Computed values

We ran PBEsol on the (11-20) surface of ScAuIn (P-6m2) (9.3 Å film) and found that its work function is 4.36 eV.

When an iodine substitutional on selenium ($\mathrm{I_{Se}}$) in a sheet of ordered SnS$_{1.5}$Se$_{0.5}$ (1 in 6) is calculated with HSE06, the calculated widest gap near the Fermi level is 1.858 eV and the calculated gap between filled and empty levels is 0.000 eV.

When the (11-20) surface of BaLa2Pt (R-3m) (4.2 Å film) is calculated with r2SCAN, the density of states within about 0.2 eV of the Fermi level is 1.504 states/eV per atom.

When a silver substitutional on ruthenium ($\mathrm{Ag_{Ru}}$) in Al$_3$Ru$_2$ (I4/mmm, No. 139) (1 in 10) is calculated with LDA (VWN), the density of states within about 0.4 eV of the Fermi level is 0.266 states/eV per atom.

When Ag3LaGa2O6 (C2/m) is calculated with HSE06, the bulk modulus is 124 GPa.

We ran PBEsol+DMFT on Al$_7$Cr (Fm$\bar{3}$m, No. 225) and found that its largest lasting moment of a d shell in the paramagnet is 2.953 μB and its largest instantaneous moment of a d shell is 3.331 μB.

We ran HSE06 on CeSn (10$\bar{1}$0) (P6$_3$/mmc, No. 194) (11.3 Å film) (remark: doubtful: it includes the strain energy of another functional's geometry) and found that its surface energy is 0.51 J/m².

When a neutral In-on-P antisite (site 7 of 7) in In5Al3P7Sb (Pm) (32-atom cell) is calculated with r2SCAN, the mean outward shift of the defect site's first shell of neighbours is 0.180 Å and the largest shift of a host atom is 0.324 Å.